Computed values

1. pristine p(2×2)-reconstructed Si(100) with buckled dimers, Al atom (in CH3Al; bonded to C, and to 3 Si of the surface) of reacted AlHMe2 (split into CH4Al (on Si) and CH3 (on Si)), surface coverage 0.85 nm⁻²: PBEsol ΔSCF on r2SCAN+rVV10 geometries (remark: not checked against measurements; other products may be lower) core-level Al 2p3/2 binding-energy shift (relative to Al bonded to H and 2 C in gaseous AlHMe2) -1.38 eV
2. Al2O3/As-terminated GaAs(001), O atom (bonded to 2 Al at 1.66 to 1.67 Å with an angle of 167°; 4.7 Å into the amorphous Al2O3 from the interface) in a stack: PBEsol ΔSCF on HSE06 geometries (remark: atoms' shifts narrowly missed their lab check; one small model of the interface) oxygen 1s binding energy minus its average over the interior of the amorphous Al2O3 layer -1.06 eV, initial-state O 1s CLS (vs. a-Al2O3 interior average) -1.04 eV, screening contribution to the O 1s binding energy shift relative to the average in the amorphous Al2O3 interior -0.02 eV
3. single interstitial Ta atom in a-Ta75Si25, optimized from starting points in the largest free-volume pockets, avg. over sites: RPBE on r2SCAN geometries (remark: not checked against measurements; a learned potential made the glass) heat of solution relative to bulk Ta 1.43 eV
4. gas-phase dissociative electron attachment e⁻ + TiMeCl3 → TiCl3⁻ + CH3: B2GP-PLYP-D3(BJ)//ωB97X-D3(BJ) (remark: not checked against measurements) thermochemical reaction threshold ΔE(0 K) 0.31 eV
5. intralayer B interstitial in free-standing monolayer 2H-MoSe2: r2SCAN+rVV10 (remark: not checked against measurements) neutral formation energy referenced to α-B 2.79 eV
6. amorphous SiO2 with 2.1 OSiMe3/nm² and 2.1 OH/nm², band of the O-H stretch of hydrogen-bonded OH bonded to Si (one mode per cell), computational cell 1.5 nm² in area: r2SCAN+rVV10 (remark: one small patch, and a learned potential made the glass) mean internuclear distance r of the bonds taking part in the stretch 0.971 Å, k∥ (Cartesian, interatomic, along the bond) 42.9 eV/Å², d(H···O) 1.70 Å
7. hcp Co in P63/mmc, Mn migration by the vacancy mechanism, path: the lowest for long-range travel, on Co's site, paired with a vacancy of Co: RPBE (remark: a rival form or path lies close; this method missed its lab check) lowest principal component of the activation elastic dipole tensor, transition state minus the orientation average of the ground state (positive if the crystal expands) -1.1 eV, intermediate principal value of the saddle-point elastic dipole tensor relative to the orientation-averaged ground state (positive = expansive) 6.7 eV, ΔP_max, largest principal elastic dipole of the transition state after subtracting the orientation-averaged ground-state dipole (positive for dilatation of the crystal) 7.2 eV
8. hydroxylated hexagonal La2O3(0001), with 10.0 OH per nm², reaction O-Hf(C5H5)(NMe2)2* + H2O → O-Hf(C5H5)(NMe2)(OH)* + HNMe2 (co-reactant's ligand exchange; following O-H* + HfCp(NMe2)3 → O-Hf(C5H5)(NMe2)2* + HNMe2; the grafted Hf is bonded to one O and one OH of the surface), 1.20 nm² cell: ωB97M-V//r2SCAN+rVV10 (remark: not checked against measurements) E_ads of the unreacted molecule (negative = bound) -0.78 eV, reaction energy excluding product desorption (separated reactants to adsorbed products) -0.64 eV